r²SCAN predicts that the 13 non-hydroxyl O atoms (those within 4 Å of the defect) at interstitial H (charge +1; as a hydroxyl; nearest metals Zn at 2.5 Å, Ga at 2.7 Å, In at 2.8 Å, Zn at 2.9 Å and Zn at 3.0 Å) in InGaZnO4 (amorphous, low density, 5.53 g/cm³) (remark: not checked against measurements; a learned potential made the glass; without the cell's charged background, about 0.2 eV higher per unit of positive charge) has an average initial-state O 1s core-level binding energy shift relative to the same atoms in the defect-free structure of 0.14 eV.